Computed values

WC run on trigonal Cd1 Na2 S1 Te1 (P3m1), sheared by +3.38% between the [1-100] and [0001] axes finished: theoretical bandgap = 1.21 eV
GGA-PBEsol run on trigonal As1 Ba1 O6 Rh1 (P312) finished: theoretical bandgap = 0.00 eV